Task: estimate the RPBE result for the (0001) hexagonal WRu5 surface (P-62m).
Answer: adsorption energy of H by RPBE -0.57 eV, adsorption energy of CO by RPBE -1.797 eV and adsorption energy of H less that of CO by RPBE 1.23 eV

Q: What does RPBE give for the (112) tetragonal BaAg2BiSb surface (P4/nmm) (remark: relaxed again to a volume 8% larger than its try's)?
A: The adsorption energy of H by RPBE is 0.26 eV, the adsorption energy of S by RPBE is -0.39 eV and the adsorption energy of H less that of S by RPBE is 0.66 eV.

Task: estimate the RPBE result for the (100) tetragonal TlAg2GaTe4 surface (I-4) (remark: relaxed again to a volume 14% larger than its try's).
Answer: adsorption energy of H by RPBE 0.57 eV

Q: What does RPBE give for the (110) cubic LaCu3O4 surface (Pm-3n)?
A: The adsorption energy of H by RPBE is -1.06 eV, the adsorption energy of Cl by RPBE is -0.15 eV and the adsorption energy of H less that of Cl by RPBE is -0.91 eV.

Task: estimate the RPBE result for trigonal CaZn2As2 (P-3m1).
Answer: adsorption energy of H by RPBE 1.03 eV

Task: estimate the RPBE result for the (0001) CdI2-type RhTe2 surface.
Answer: adsorption energy of H by RPBE 0.55 eV, adsorption energy of N by RPBE 2.78 eV and adsorption energy of H less that of N by RPBE -2.229 eV

Q: What does RPBE give for the (0001) hexagonal Co2Al5 surface (P6_3/mmc)?
A: The adsorption energy of H by RPBE is -0.505 eV, the adsorption energy of CO by RPBE is -0.84 eV and the adsorption energy of H less that of CO by RPBE is 0.33 eV.

Task: estimate the RPBE result for the (001) tetragonal WRh2Zn surface (P4/mmm).
Answer: adsorption energy of H by RPBE -0.22 eV, adsorption energy of CO by RPBE -1.177 eV and adsorption energy of H less that of CO by RPBE 0.96 eV

Task: estimate the RPBE result for the (0001) rhombohedral Ti2PSe2 surface (R-3m).
Answer: adsorption energy of H by RPBE 0.90 eV

Task: estimate the RPBE result for the (10-10) surface of Mg4Au3In (R-3m) (slab: large).
Answer: adsorption energy of H by RPBE 0.08 eV

Q: What does RPBE give for the (0001) hexagonal YPt3Al2 surface (P6_3/mmc)?
A: The adsorption energy of H by RPBE is -0.46 eV.

Task: estimate the RPBE result for the (001) surface of Ta5Ga2Sn (Fmmm).
Answer: adsorption energy of H by RPBE -0.876 eV